intermediate of the gas-phase ligand exchange RhCp(CO)2 + AlCl3 → RhCl(CO)2 + AlCpCl2, spin singlet, original and newly formed bonds coexisting by ωB97X-D3(BJ) => r(Rh–C) of the scissile bond 2.39 Å, Mayer bond order of the Rh–C bond broken in the reaction 0.69, r(Al–Cl) of the scissile bond 2.22 Å, Mayer bond order of the Al–Cl bond broken in the reaction 0.73, rhodium–chlorine distance for the bond that the reaction forms 2.41 Å, MBO of the Rh–Cl bond that forms in the reaction 0.49
an intermediate of the gas-phase ligand exchange RhCp(CO)2 + AlH3 → RhH(CO)2 + AlH2Cp, singlet, with both the old and the new bonds, off the path by ωB97X-D3(BJ) => r(Rh–C) of the scissile bond 2.33 Å, Mayer bond order of the Rh–C bond broken in the reaction 0.71, r(Al–H) of the scissile bond 1.78 Å, Mayer bond order of the Al–H bond broken in the reaction 0.37, rhodium–hydrogen distance for the bond that the reaction forms 1.65 Å, MBO of the Rh–H bond that forms in the reaction 0.56
intermediate along the Rh(CH2CHCH2)(CO)2 + SiH4 → Rh(SiH3)(CO)2 + CH3CHCH2 silylation pathway in the gas phase, S = 0, its only reacting bonds being the original Rh–C and the newly formed Rh–Si by ωB97X-D3(BJ) => r(Rh–C) of the scissile bond 2.15 Å, Mayer bond order of the Rh–C bond broken in the reaction 1.52, r(H–Si) of the scissile bond 2.33 Å, Mayer bond order of the H–Si bond broken in the reaction 0.12, rhodium–silicon distance for the bond that the reaction forms 2.34 Å, MBO of the Rh–Si bond that forms in the reaction 0.83
product complex of the gas-phase protolysis Rh(cod)Cp + HI → Rh(cod)I + CpH, singlet; cod: 1,5-cyclooctadiene by ωB97X-D3(BJ) => r(Rh–C) of the scissile bond 2.15 Å, Mayer bond order of the Rh–C bond broken in the reaction 2.38, r(H–I) of the scissile bond 2.74 Å, Mayer bond order of the H–I bond broken in the reaction 0.00, rhodium–iodine distance for the bond that the reaction forms 2.72 Å, MBO of the Rh–I bond that forms in the reaction 0.80
the product complex of the gas-phase silylation Rh(CH2CHCH2)3 + SiH2Cl2 → Rh(CH2CHCH2)2(SiHCl2) + CH3CHCH2, singlet by ωB97X-D3(BJ) => r(Rh–C) of the scissile bond 2.24 Å, Mayer bond order of the Rh–C bond broken in the reaction 1.10, r(H–Si) of the scissile bond 5.47 Å, Mayer bond order of the H–Si bond broken in the reaction 0.00, rhodium–silicon distance for the bond that the reaction forms 2.29 Å, MBO of the Rh–Si bond that forms in the reaction 0.86
transition state for formation of Rh(SiH3)(CO)2 and SiH3CH2CHCH2 from Rh(CH2CHCH2)(CO)2 and Si2H6 by homogeneous vapor-phase silylation, step 1 of 2 on the singlet surface by ωB97X-D3(BJ) => r(Rh–C) of the scissile bond 2.14 Å, Mayer bond order of the Rh–C bond broken in the reaction 1.80, Si···Si separation for the bond broken by the reaction 2.38 Å, Mayer index for the Si–Si bond that undergoes scission 0.86, rhodium–silicon distance for the bond that the reaction forms 2.82 Å, MBO of the Rh–Si bond that forms in the reaction 0.22
post-reactive complex in the gas-phase reaction of Rh(CH2CHCH2)3 with HI to give Rh(CH2CHCH2)2I and CH3CHCH2, multiplicity = 1 by ωB97X-D3(BJ) => r(Rh–C) of the scissile bond 2.28 Å, Mayer bond order of the Rh–C bond broken in the reaction 0.88, r(H–I) of the scissile bond 2.94 Å, Mayer bond order of the H–I bond broken in the reaction 0.00, rhodium–iodine distance for the bond that the reaction forms 2.68 Å, MBO of the Rh–I bond that forms in the reaction 0.79
intermediate of the gas-phase silylation RhCp(CO)2 + SiH4 → Rh(SiH3)(CO)2 + CpH, S = 0, its only reacting bonds being the original Rh–C and the newly formed Rh–Si by ωB97X-D3(BJ) => r(Rh–C) of the scissile bond 2.18 Å, Mayer bond order of the Rh–C bond broken in the reaction 1.12, r(H–Si) of the scissile bond 2.35 Å, Mayer bond order of the H–Si bond broken in the reaction 0.10, rhodium–silicon distance for the bond that the reaction forms 2.30 Å, MBO of the Rh–Si bond that forms in the reaction 0.92
an intermediate of the gas-phase ligand exchange Rh(CH2CHCH2)3 + BH3 → RhH(CH2CHCH2)2 + BH2CH2CHCH2, singlet, with both the old and the new bonds by ωB97X-D3(BJ) => r(Rh–C) of the scissile bond 2.30 Å, Mayer bond order of the Rh–C bond broken in the reaction 0.91, r(B–H) of the scissile bond 1.33 Å, Mayer bond order of the B–H bond broken in the reaction 0.51, rhodium–hydrogen distance for the bond that the reaction forms 1.69 Å, MBO of the Rh–H bond that forms in the reaction 0.41
gaseous RhMe, name: methylrhodium by ωB97X-D3(BJ) (remark: a ground state's spin is unsure) => Rh-C internuclear distance 2.028 Å
the reactant complex of the gas-phase protolysis RhCp(CO)2 + HCOOH → Rh(HCOO)(CO)2 + CpH, singlet by ωB97X-D3(BJ) => r(Rh–C) of the scissile bond 2.22 Å, Mayer bond order of the Rh–C bond broken in the reaction 1.80, r(H–O) of the scissile bond 0.99 Å, Mayer bond order of the H–O bond broken in the reaction 0.91, rhodium–oxygen distance for the bond that the reaction forms 3.42 Å, MBO of the Rh–O bond that forms in the reaction 0.00
reactant complex of the gas-phase protolysis Rh(cod)Cp + HCl → Rh(cod)Cl + CpH, singlet; cod: 1,5-cyclooctadiene by ωB97X-D3(BJ) => r(Rh–C) of the scissile bond 2.20 Å, Mayer bond order of the Rh–C bond broken in the reaction 1.87, r(H–Cl) of the scissile bond 1.30 Å, Mayer bond order of the H–Cl bond broken in the reaction 0.89, rhodium–chlorine distance for the bond that the reaction forms 3.83 Å, MBO of the Rh–Cl bond that forms in the reaction 0.04
gaseous Rh(CO)⁺, triplet, cation of: carbonylrhodium by ωB97X-D3(BJ) => Rh-C internuclear distance 1.983 Å
gas-phase reaction Rh(CH2CHCH2)(CO)2 + HCl → RhCl(CO)2 + CH3CHCH2 by ωB97X-D3(BJ) => r(Rh–C) of the reacting bond in the first reactant 2.17 Å, Rh–C Mayer bond order in the first reactant (reacting bond) 1.51, first reactant's Hirshfeld charge on rhodium 0.16 e, second reactant's reacting H–Cl bond length 1.28 Å, H-Cl Mayer BO (reacting bond, reactant 2) 0.99
gaseous Rh(CO)(PH3)⁻, singlet, anion of: carbonyl(phosphine)rhodium by ωB97X-D3(BJ) => Rh-C internuclear distance 1.813 Å, Rh-P internuclear distance 2.160 Å, angle between the Rh–C and Rh–P bonds 124 °
homogeneous gas reaction in which Rh(CH2CHCH2)3 and Al(C2H5)3 swap ligands to yield Rh(CH2CHCH2)2(C2H5) and Al(CH2CHCH2)(C2H5)2 by ωB97X-D3(BJ) => r(Rh–C) of the reacting bond in the first reactant 2.13 Å, Rh–C Mayer bond order in the first reactant (reacting bond) 1.77, first reactant's Hirshfeld charge on rhodium 0.39 e, second reactant's reacting Al–C bond length 1.96 Å, Al-C Mayer BO (reacting bond, reactant 2) 1.03, Al Hirshfeld charge (reactant 2) 0.57 e
homogeneous gas reaction in which Rh(CH2CHCH2)3 and SiH2Cl2 swap ligands to yield RhH(CH2CHCH2)2 and SiHCl2CH2CHCH2 by ωB97X-D3(BJ) => r(Rh–C) of the reacting bond in the first reactant 2.13 Å, Rh–C Mayer bond order in the first reactant (reacting bond) 1.77, first reactant's Hirshfeld charge on rhodium 0.39 e, second reactant's reacting Si–H bond length 1.47 Å, Si-H Mayer BO (reacting bond, reactant 2) 0.94, Si Hirshfeld charge (reactant 2) 0.35 e
intermediate of the gas-phase silylation Rh(C2H4)2Cp + SiH4 → Rh(C2H4)2(SiH3) + CpH, S = 0, its only reacting bonds being the original Rh–C and the newly formed Rh–Si by ωB97X-D3(BJ) => r(Rh–C) of the scissile bond 2.18 Å, Mayer bond order of the Rh–C bond broken in the reaction 1.14, r(H–Si) of the scissile bond 2.21 Å, Mayer bond order of the H–Si bond broken in the reaction 0.16, rhodium–silicon distance for the bond that the reaction forms 2.29 Å, MBO of the Rh–Si bond that forms in the reaction 0.92
transition state of the gas-phase ligand metathesis of Rh(CH2CHCH2)3 with SiH2Cl2 yielding RhH(CH2CHCH2)2 and SiHCl2CH2CHCH2, on the S = 0 spin surface by ωB97X-D3(BJ) => interatomic distance R(Rh-C) of the cleaving bond 2.35 Å, MBO(Rh–C) for the breaking bond 0.36, interatomic distance R(Si-H) of the cleaving bond 1.78 Å, MBO(Si–H) for the breaking bond 0.37, length of the forming Rh–H bond 1.59 Å, Mayer's bond order for the nascent rhodium-hydrogen bond 0.52
ligand-transfer intermediate in the gas-phase reaction Rh(CH2CHCH2)3 + BCl3 → Rh(CH2CHCH2)2Cl + BCl2CH2CHCH2, spin singlet, original and newly formed bonds coexisting by ωB97X-D3(BJ) => r(Rh–C) of the scissile bond 2.33 Å, Mayer bond order of the Rh–C bond broken in the reaction 0.83, r(B–Cl) of the scissile bond 1.97 Å, Mayer bond order of the B–Cl bond broken in the reaction 0.75, rhodium–chlorine distance for the bond that the reaction forms 2.46 Å, MBO of the Rh–Cl bond that forms in the reaction 0.53
the product complex of the gas-phase ligand exchange Rh(CH2CHCH2)3 + AlH3 → RhH(CH2CHCH2)2 + AlH2(CH2CHCH2), singlet by ωB97X-D3(BJ) => r(Rh–C) of the scissile bond 3.88 Å, Mayer bond order of the Rh–C bond broken in the reaction 0.00, r(Al–H) of the scissile bond 1.80 Å, Mayer bond order of the Al–H bond broken in the reaction 0.47, rhodium–hydrogen distance for the bond that the reaction forms 1.68 Å, MBO of the Rh–H bond that forms in the reaction 0.45
gaseous Rh(CNMe), name: (methyl isocyanide)rhodium by ωB97X-D3(BJ) => Rh–C interatomic distance (central atom to ligand) 1.864 Å
gaseous Rh(hfac)(CO)2, hfac: hexafluoroacetylacetonate by PBE0-D3(BJ) => r(Rh–C) between the central atom and the ligand 1.841 Å, r(Rh–O) between the central atom and the ligand 2.036 Å, q(Rh) from IAO population analysis, central atom 0.50 e, q(Rh) from Bader analysis, central atom 0.74 e
post-reactive complex in the gas-phase reaction of Rh(CH2CHCH2)(CO)2 with HCl to give RhCl(CO)2 and CH3CHCH2, multiplicity = 1 by ωB97X-D3(BJ) => r(Rh–C) of the scissile bond 2.28 Å, Mayer bond order of the Rh–C bond broken in the reaction 0.84, r(H–Cl) of the scissile bond 4.57 Å, Mayer bond order of the H–Cl bond broken in the reaction 0.00, rhodium–chlorine distance for the bond that the reaction forms 2.32 Å, MBO of the Rh–Cl bond that forms in the reaction 0.74
pre-reactive complex for gas-phase ligand exchange between Rh(CH2CHCH2)(CO)2 and BH3 to form RhH(CO)2 and BH2CH2CHCH2, multiplicity = 1 by ωB97X-D3(BJ) => r(Rh–C) of the scissile bond 2.16 Å, Mayer bond order of the Rh–C bond broken in the reaction 1.64, r(B–H) of the scissile bond 1.21 Å, Mayer bond order of the B–H bond broken in the reaction 0.95, rhodium–hydrogen distance for the bond that the reaction forms 2.81 Å, MBO of the Rh–H bond that forms in the reaction 0.02
gaseous Rh(CO)3(NO) by PBE0-D3(BJ) => R(Rh-C), central atom-ligand 1.951 Å, R(Rh-N), central atom-ligand 1.781 Å, partial charge on the central Rh from IAO population analysis 0.65 e, q(Rh) of the central atom from Bader analysis 0.57 e
gaseous Rh(CO)2, name: dicarbonylrhodium by ωB97X-D3(BJ) => Rh–C interatomic distance (central atom to ligand) 1.875 Å, C–Rh–C valence angle 100 °
intermediate of the gas-phase ligand exchange Rh(C2H4)2Cp + AlCl3 → Rh(C2H4)2Cl + AlCpCl2, spin singlet, original and newly formed bonds coexisting by ωB97X-D3(BJ) => r(Rh–C) of the scissile bond 2.39 Å, Mayer bond order of the Rh–C bond broken in the reaction 0.60, r(Al–Cl) of the scissile bond 2.20 Å, Mayer bond order of the Al–Cl bond broken in the reaction 0.75, rhodium–chlorine distance for the bond that the reaction forms 2.42 Å, MBO of the Rh–Cl bond that forms in the reaction 0.48
first-order saddle point on the gas-phase protolysis pathway from Rh(CH2CHCH2)(CO)2 + HI to RhI(CO)2 + CH3CHCH2, step 2 of 2 on the singlet surface by ωB97X-D3(BJ) => r(Rh–C) of the scissile bond 2.10 Å, Mayer bond order of the Rh–C bond broken in the reaction 1.75, r(H–I) of the scissile bond 2.95 Å, Mayer bond order of the H–I bond broken in the reaction 0.06, rhodium–iodine distance for the bond that the reaction forms 2.67 Å, MBO of the Rh–I bond that forms in the reaction 0.84
the product complex of the gas-phase ligand exchange Rh(CH2CHCH2)3 + AlI3 → Rh(CH2CHCH2)2I + Al(CH2CHCH2)I2, singlet by ωB97X-D3(BJ) => r(Rh–C) of the scissile bond 5.18 Å, Mayer bond order of the Rh–C bond broken in the reaction 0.00, r(Al–I) of the scissile bond 2.58 Å, Mayer bond order of the Al–I bond broken in the reaction 0.72, rhodium–iodine distance for the bond that the reaction forms 2.74 Å, MBO of the Rh–I bond that forms in the reaction 0.54
gas-phase ligand exchange Rh(cod)Cp + AlH3 → RhH(cod) + AlH2Cp, cod: 1,5-cyclooctadiene by ωB97X-D3(BJ) => r(Rh–C) of the reacting bond in the first reactant 2.22 Å, Rh–C Mayer bond order in the first reactant (reacting bond) 1.81, first reactant's Hirshfeld charge on rhodium 0.35 e, second reactant's reacting Al–H bond length 1.59 Å, Al-H Mayer BO (reacting bond, reactant 2) 0.95, Al Hirshfeld charge (reactant 2) 0.49 e